According to HSE, n = 3 Ruddlesden-Popper Ca<sub>4</sub>Ti<sub>3</sub>O<sub>10</sub> has a computed least direct gap of 4.10 eV, a density of 3.90 g/cm³ and an energy above competing phases of 17 meV/atom.
At the r²SCAN level, monoclinic Sc<sub>2</sub>Nb<sub>3</sub>Si<sub>4</sub> (P2<sub>1</sub>/c, #14) shows a density of 5.28 g/cm³, an energy above competing phases of -83 meV/atom, a cohesive energy of 5.98 eV/atom and a states at Fermi level of 0.42 per eV per atom.
At the HSE level, KTiIO6 (P312) shows a computed band gap of 3.79 eV.
According to PET-MAD, on a structure that it relaxed and DFT didn't, the (10-10) surface of Li2PaI6 (P-31c) (slab: large) has an adsorption energy of CO by a learned potential, which relaxed the structure of -0.26 eV.
At the r²SCAN level, Ge2IrO6 (Cmmm) shows a density of 8.14 g/cm³, an energy above competing phases of 55 meV/atom, a cohesive energy of 5.02 eV/atom and a states at Fermi level of 0.12 per eV per atom.
At the r²SCAN+rVV10 level, CsCdAs (P4/nmm) shows a net moment of 0.00 μB per atom.
According to r²SCAN, cubic Mn<sub>2</sub>Al<sub>3</sub> (P4<sub>1</sub>32, #213) has a volume of 14.0 Å³ per atom.
At the r²SCANh level, triclinic Li<sub>4</sub>Pr<sub>4</sub>OsMo<sub>7</sub>O<sub>32</sub> (P1, #1) (remark: 4f levels left out) shows a computed band gap of 1.67 eV.